First-principles data

Au2GeSTe2 in P3m1, No. 156 was studied in HSE06 hybrid DFT, where its formation energy per atom equals 0.06 eV per atom.
Cd3SbClI2 in Pm was studied in DFT (PBEsol), where its formation energy per atom equals -0.54 eV per atom.
Within HSE06 hybrid DFT, HfPdNiCu intermetallic in Pmmm, No. 47 (remark: doubtful: it includes the strain energy of another functional's geometry) is found to have a formation energy per atom of -0.37 eV per atom.
Sn4Se5S3 in Cm, No. 8 was studied in mBEEF, where its formation energy per atom equals -0.35 eV per atom.